Calculated properties

optB86b-vdW run on AlRe2 in I4/mmm, no. 139 finished: ΔHf = -0.24 eV atom⁻¹
r2SCAN0 run on InGdBa2Se5 in Cmc21, no. 36 finished: ΔHf = -2.03 eV atom⁻¹
DFT (PBEsol) run on NaCrSi2O6 in C2/c finished: ΔHf = -2.52 eV atom⁻¹
DFT (PBE) run on bismuth oxyiodate in Pca21, no. 29 finished: ΔHf = -0.74 eV atom⁻¹